Computed values

compound, symmetry, system, measured, theory, result
hexagonal Ge(0001) slab, P6₃/mmc, 12.4 Å film, -, WC, DOS within ~0.2 eV of EF 0.441 states/eV per atom
PtNiSi2, P4mm, "(110) surface, 9.2 Å film", -, GGA-PBE, WF 4.89 eV
rhombohedral WSiC₂, R3m, -, -, GGA-PBE, a 3.109 Å; c 16.86 Å; mass density 8.329 g/cm³; mean nearest-neighbor separation 1.939 Å; separation of the closest pair of atoms 1.878 Å
δ-WN(11-20) slab, -, 5.7 Å film, WN (phase not stated): work function = 5 eV, vdW-DF-C09, WF 4.33 eV